Calculated properties

We ran binary-encounter-Bethe (BEB) theory on G0W0 levels//ωB97X-D3(BJ) on gaseous Sn(OEt)4 (name: tetraethoxotin) (remark: this method missed its lab check) and found that its peak electron-impact total ionization cross section (TICS) is 34.2 Å².